{"formula": "Ba3CaNi", "sg": "Pm-3m", "xc": "DFT (r2SCAN)", "bulk elastic modulus [GPa]": 16}
{"formula": "Al2 Ba1 O8 Si2", "sg": "#147", "xc": "GW (G₀W₀@r2SCAN)", "theoretical band gap [eV]": 8.28}